Simulation summary

Task: estimate the harmonic transition-state theory on r²SCAN+rVV10//rev-vdW-DF2 result for the reaction Mo((CH3)3CN)2(N(CH3)2)2* + O* → Mo(CH3C(CH2)(CH3)N)((CH3)3CN)(N(CH3)2)2* + OH* on Mo(110) precovered with 4.6 O per nm² (simulation cell of 1.75 nm² in the surface plane) (remark: the same calculation in rev-vdW-DF2 missed its lab check on clean surfaces' barriers; may be too fast, as any rise to the separated fragments isn't counted).
Answer: log₁₀(k_1/s⁻¹), forward step, per site with θ = 1 for each adsorbed reactant, T = 200 °C -7.1, log₁₀(k_1/s⁻¹), forward step, per site with θ = 1 for each adsorbed reactant, T = 300 °C -3.7 and log₁₀(k_1/s⁻¹), forward step, per site with θ = 1 for each adsorbed reactant, T = 400 °C -1.3

Task: estimate the r2SCAN meta-GGA result for substitutional N on the O site in amorphous In-Ga-O (In:Ga = 1:2) (O position with first-shell Ga at 1.89, 2.10 Å and In at 2.21, 2.24 Å in the undefected host, E_F at the CB minimum, (1/2)N2 and (1/2)O2 as energy references) (remark: a learned potential made the glass; not checked against measurements, and a related check on crystals missed; one site in one model).
Answer: defect formation energy, q = +1 5.04 eV and defect formation energy, q = -1 3.75 eV

Q: What does HSE06 on r²SCAN geometries give for an O atom (bonded to 3 In; 2.83 Å from the defect) at interstitial H (charge -1; as a hydroxyl; nearest metals In at 2.6 Å, Zn at 2.7 Å, In at 2.7 Å, In at 2.7 Å and In at 2.8 Å) in amorphous In-Ga-Zn oxide (In:Ga:Zn = 2:1:2) (remark: such values missed their lab check; a learned potential made the glass; it may ionize in a larger cell; metals trap two of the electrons, and in HSE06 such forms are almost never as stable as charge +1; includes a lasting rearrangement of the glass)?
A: The ¹⁷O quadrupolar coupling constant C_Q is 4.72 MHz.

Task: estimate the r²SCAN+rVV10 result for a surface Ru atom (bonded to 9 Ru, and to Cl of the adsorbate; 1.2 Å below the adsorbate-free surface's top heavy atom) beside reacted Cl2 (split into 2 × Cl (on Ru)) on Ru(0001)-p(2×2)-O (θ = 1/4, hcp sites) (surface coverage 0.99 nm⁻²) (remark: other products may be lower).
Answer: shortest Ru-Ru bond distance 2.56 Å, longest Ru-Ru bond distance 2.74 Å and surface–adsorbate Ru–Cl bond length 2.44 Å

Task: estimate the PW6B95-D3(BJ)//ωB97X-D3(BJ) result for the AlF3···CH3CH(CH3)OH reactant complex on the gas-phase protonolysis pathway to Al(CH3CH(CH3)O)F2 + HF (calculated as a singlet) (remark: not checked against measurements).
Answer: ΔH(298 K) relative to separated reactants -153.8 kJ/mol

Q: What does TASK give for H interstitial near the interface of noncrystalline SiO2 on noncrystalline InGaZnO4 (model 2) (5.1 Å from interface 2 in a-InGaZnO4, bonded to 1 O for q = +1 and to 1 Ga for q = -1) (remark: one site in one model; shallow levels aren't counted)?
A: The lowest-formation-energy charge state across the whole amorphous InGaZnO4 band gap is 1 e.

Q: What does r²SCAN+rVV10 give for wz-Al0.75Sc0.25N with Zr and compensating vacancies on 6.25% and 2.08% of the cation lattice sites, respectively (zero stress, one Al32Sc12Zr3N48 SQS supercell, coherent switching path through the planar layered-hexagonal structure) (remark: this method missed its lab check; real films switch at far lower fields)?
A: The forward-switching intrinsic E_c, from the steepest gradient of the energy–polarization path is 13.5 MV/cm and the intrinsic coercive field from the maximum slope of the switching path, backward is 12.4 MV/cm.

Task: estimate the transition-state theory on ωB97M-V//r²SCAN+rVV10 result for the reaction SiMe3Cl → SiMe3* + Cl* (SiMe3Cl = chlorotrimethylsilane) on OH-terminated amorphous HfO2 (6.7 OH nm⁻²) (1.19 nm² surface unit cell, gas-phase pressure of 10 Pa) (remark: r2SCAN+rVV10 missed its lab check on sticking probabilities; a lower path may exist; one patch of a glass that a learned potential made; with estimated vibrations).
Answer: base-10 logarithm of the unimolecular rate constant from the adsorbed state in s⁻¹ at 250 °C 2.1

Q: What does r²SCAN+rVV10 give for SiH2(NEt2)2 adsorbed on Si(111), with one CH3 on each top Si atom (molecularly adsorbed at 0.65 per nm²)?
A: The shortest nonbonded H···H distance between adsorbate and surface is 2.24 Å.

Q: What does DFT (PBEsol) give for SrPb (space group Cmcm) (r2SCAN structure, axes c < a < b)?
A: The (ρ₀λ)_a, constant mean free path is 32.7 ×10⁻¹⁶ Ω m², the ρ₀λ product along b (constant mean free path approximation) is 53.4 ×10⁻¹⁶ Ω m², the c-axis ρ₀λ figure of merit in the constant-mean-free-path approximation is 23.6 ×10⁻¹⁶ Ω m² and the ρλ (constant λ, from direction-averaged σ) is 32.7 ×10⁻¹⁶ Ω m².

Q: What does r²SCAN+rVV10 give for the reaction O-H* + MoO2Cl2 → O-MoO2Cl* + HCl at a full inhibitor layer of hexamethyldisilazane (bound by SiMe3(NHSiMe3) + H* → SiC3H9* + SiC3H11N; 2.7 per nm²), less one molecule per cell, on OH-terminated amorphous Al2O3 (7.2 OH nm⁻²) (lateral cell area: 1.11 nm²) (remark: not checked against measurements; one patch of a glass that a learned potential made; the slab has a lower form)?
A: The E_TS relative to the separated reactants is -0.07 eV, the E_a from the adsorbed state is 1.18 eV, the adsorbed-product state energy with respect to the isolated reactants is -0.63 eV and the E(separated products) − E(separated reactants) is -0.24 eV.

Task: estimate the r²SCAN-D4//ωB97X-D3(BJ) result for the reaction MoClBr4(g) → MoClBr3(g) + Br(g) (remark: not checked against measurements).
Answer: BDE at 0 K 1.43 eV

Q: What does PBEsol + Kubo-Greenwood give for randomly placed C atoms on N sites in cubic zirconium nitride (ZrN) (space group Fm-3m) (24% of N sites, equivalent to 12.0 per 100 total lattice sites, no thermal vibrations, isotropic average) (remark: not checked against measurements)?
A: The ρ_0 is 7.0 μΩ-cm and the specific residual resistivity of the defects ρ_0/c is 0.58 μΩ cm per % of sites.

Task: estimate the rev-vdW-DF2 result for the (10-12) facet of hexagonal niobium disilicide (NbSi2) (space group P6_422) (outer planes as cut: Si2/Si/NbSi/Nb at depths of 0.0/0.5/0.9/1.3 Å) (remark: not checked against measurements).
Answer: vacuum work function 4.96 eV
When NbSi2 (P6222) is measured, the work function is 4.19 eV (298 K).

Q: What does r2SCAN meta-GGA give for a free-standing 0.62 nm thick (010) film of orthorhombic titanium disilicide (TiSi2) (space group Fddd) (axes a, b, c in order of increasing length, 9 layers of atoms, two Si-terminated surfaces each truncated 0.72 Å above the next Ti layer, T = 300 K, J ∥ [100], using atomic-sphere projection weights)?
A: The G_layer/G_total (ballistic, layer 1 from the top, Si) is 4.0 %, the G_layer/G_total (ballistic, layer 2 from the top, Ti) is 29.7 %, the G_layer/G_total (ballistic, layer 3 from the top, Si) is 3.4 %, the G_layer/G_total (ballistic, layer 4 from the top, Si) is 2.7 %, the G_layer/G_total (ballistic, layer 5 from the top, Ti) is 20.3 % and the G_layer/G_total (ballistic, layer 6 from the top, Si) is 2.8 %.

Q: What does optB88-vdW//r²SCAN+rVV10 give for the reaction AlMe3 → C3H8Al* + H* (by C-H scission; AlMe3 = trimethylaluminium) at a full inhibitor layer of butanethiol (bound by BuSH → C4H9* + S* + ½ H2; 2.7 per nm²) on clean W(110) (lateral cell area: 1.48 nm²) (remark: not checked against measurements; the inhibitors move aside, over an unknown barrier)?
A: The E_TS relative to the separated reactants is 0.35 eV, the E_a from the adsorbed state is 1.38 eV and the ΔE‡ shift of the TS level by the inhibitor (inhibited − uninhibited, best site on each) is 1.57 eV.

Q: What does r²SCAN on HSE06 geometries give for a tin vacancy in rutile tin dioxide (charge -1, spin 1/2, about C1 symmetry, nucleus: Sn with 6 O at 2.00 to 2.26 Å, 3.07 Å from the atom with the most spin) (remark: the state is in doubt)?
A: The spin density integrated over the atom's Voronoi cell is -0.001 electrons.

Q: What does RPBE ΔSCF on r²SCAN+rVV10 geometries give for a Br atom (bonded to Ti, and to Al of the surface; one of 4 alike) of intact adsorbed TiBr4 on clean NiAl(110) (surface coverage 1.08 nm⁻²) (remark: its lab check passed, but had no case like this)?
A: The BE(Br 3d5/2) relative to the Fermi edge with single-line experimental calibration is 69.03 eV.

Q: What does r2SCAN meta-GGA give for an O atom (neighbours Ga at 1.90 Å (which has 4 O), Ga at 1.96 Å (4 O), Zn at 1.99 Å (3 O), Zn at 2.19 Å (4 O); 2.9 Å from the defect) at an O vacancy holding one H (charge 0; as H on metal; the missing O was bonded to 1 Ga and 2 Zn; nearest metals Ga at 1.6 Å, Zn at 1.7 Å, Zn at 2.3 Å, Ga at 3.2 Å and Ga at 3.4 Å) in amorphous Ga-Zn oxide (Ga:Zn = 1:1) (remark: not checked against measurements; a learned potential made the glass; this form is never the stable one in HSE06)?
A: The one-third of the trace of the ¹⁷O hyperfine tensor is -33.0 MHz, the smallest-magnitude principal component of the oxygen-17 hyperfine interaction is -24.3 MHz, the intermediate-magnitude principal component of the oxygen-17 hyperfine interaction is -24.6 MHz and the principal ¹⁷O hyperfine coupling constant of largest magnitude is -50.2 MHz.

Task: estimate the r²SCAN-D4//PBE0-D3(BJ) result for the gas-phase reaction SeMe(OMe) → SeMe + OMe (remark: not checked against measurements).
Answer: bond strength as the dissociation enthalpy at T = 298 K 201.5 kJ/mol

Task: estimate the scalar-relativistic LDA result for an isolated pair of neutral Se and Pt atoms (lowest electronic state found, relative to the separate atoms) (remark: not checked against measurements; lacks spin-orbit coupling, which matters here).
Answer: interaction potential at an internuclear distance of 1.1 Å 126.8 eV, interaction potential at an internuclear distance of 1.2 Å 76.60 eV, interaction potential at an internuclear distance of 1.3 Å 45.40 eV, interaction potential at an internuclear distance of 1.4 Å 25.75 eV, interaction potential at an internuclear distance of 1.5 Å 13.30 eV and interaction potential at an internuclear distance of 1.6 Å 5.417 eV

Q: What does r²SCAN-D4//PBE0-D3(BJ) give for the gas-phase reaction WOF4 + H2 → W(O)HF3 + HF (remark: not checked against measurements)?
A: The heat of reaction at 298 K (ΔH, negative if exothermic) is 137.7 kJ/mol.

Task: estimate the LAK on r²SCAN geometries result for a Zn atom (bonded to 4 O at 1.86 to 2.00 Å) in amorphous In-Ga-Zn oxide (In:Ga:Zn = 2:1:1) (defect-free, quenched sample 4) (remark: such values missed their lab check; a learned potential made the glass).
Answer: C_Q(⁶⁷Zn) -23.9 MHz

Task: estimate the HSE06 hybrid DFT result for interstitial-type H defect near the boundary of non-crystalline HfO2 on non-crystalline InGa3Zn2O8 (amorphous InGa3Zn2O8 layer, 0.2 Å away from interface 1, bonded to 1 oxygen when the charge is +1, and to 1 hafnium and 1 zinc when it is -1) (remark: one site in one model; one charge is only metastable; this method missed its lab check; includes rebonding).
Answer: unrelaxed trap level (0 → +1, initial-state geometry) above the valence band top of amorphous InGa3Zn2O8 0.49 eV, relaxation energy after the vertical transition from charge 0 to +1 5.45 eV and configuration coordinate displacement ΔQ for the +1/0 transition 6.0 amu^½ Å

Q: What does ωB97X-D3(BJ) give for gaseous GeF2(NH2)⁺ (singlet, cation of: amidodifluorogermanium)?
A: The ZPVE is 0.849 eV, the ω_min (harmonic) is 191 cm-1 and the highest ν_harm is 3665 cm-1.

Task: estimate the r2SCAN meta-GGA result for an O atom (bonded to 2 Ga and 1 Zn; 3.02 Å from the defect) at an O vacancy holding one H (charge -1; as H on metal; the missing O was bonded to 1 Ga and 3 Zn; nearest metals Zn at 2.0 Å, Ga at 2.0 Å, In at 2.1 Å, Zn at 2.8 Å and Ga at 2.9 Å) in non-crystalline InGaZnO4 formed by cooling at 3 kelvin per picosecond (remark: not checked against measurements; a learned potential made the glass; metals trap two of the electrons, and in HSE06 such forms are almost never as stable as charge +1; without the cell's charged background, about 0.2 eV higher per unit of positive charge; with the core hole its sign may differ).
Answer: initial-state ΔBE(O 1s) vs. the O mean in the defect-free film 0.52 eV and ΔE_B(O 1s, initial state) with respect to the same site in the defect-free cell 0.03 eV

Task: estimate the r2SCAN meta-GGA result for interstitial tantalum in rhombohedral PZT 50/50 (Pb2ZrTiO6) (space group R3m) (remark: this charge state isn't settled).
Answer: d_min(Ta–O), q = -1 2.12 Å

Q: What does HSE06 hybrid DFT give for tetragonal La3V2N6 (space group I4/mmm) (DFT-r2SCAN optimised crystal structure)?
A: The mean Fermi velocity v_F is 6.64 ×10⁵ m/s.

Task: estimate the rev-vdW-DF2 result for solid Sn(tBu)Cl3 (molecular crystal, space group P21/m, Z = 2 in the primitive cell) (remark: this method missed its lab check on differences between like compounds; probably too high, as the crystal has no thermal expansion or disorder).
Answer: Δ_subS at 298 K and 1 bar 193 J/(mol K)

Task: estimate the LAK on r²SCAN geometries result for an O atom (neighbours Zn at 1.93 Å (which has 4 O), Zn at 1.94 Å (4 O), Zn at 1.96 Å (4 O), Zn at 2.06 Å (5 O); 3.55 Å from the defect) at an O vacancy (charge 0; the missing O was bonded to 4 Zn; nearest metals Zn at 1.5 Å, Zn at 1.6 Å, Zn at 2.3 Å, Zn at 2.4 Å and Zn at 3.6 Å) in a-GaZnO (Ga:Zn = 1:5) (remark: such values missed their lab check; a learned potential made the glass).
Answer: ¹⁷O quadrupolar coupling constant C_Q -2.08 MHz and asymmetry parameter η of the electric field gradient tensor 0.79

Task: estimate the PBEsol on r²SCAN geometries result for the mean line of the regular Ta atoms inside the electrode in a stack of HfO2 (amorphous) contacted on both sides by TaN(001) (remark: one small model of the interface).
Answer: RMS deviation of per-atom initial-state Ta 4f shifts from their mean 0.16 eV

Task: estimate the HSE06 on r²SCAN geometries result for an O atom (bonded to 2 In and 1 Ga; 3.30 Å from the defect) at an O vacancy (charge 0; the missing O was bonded to 1 In, 1 Ga and 1 Zn; nearest metals In at 1.9 Å, Zn at 2.0 Å, Ga at 2.0 Å, Zn at 3.2 Å and Zn at 3.3 Å) in amorphous In-Ga-Zn oxide (In:Ga:Zn = 1:1:4) (remark: such values missed their lab check; a learned potential made the glass; it may ionize in a larger cell).
Answer: ¹⁷O quadrupolar coupling constant C_Q 4.26 MHz